amorphous Hf₀.₈₇Al₀.₀₈Si₀.₀₅Ox
functional: r2SCAN with HSE06's shift
remark: a learned potential made the glass
calculated Tauc gap: 5.528 eV
refractive index at 633 nm: 2.036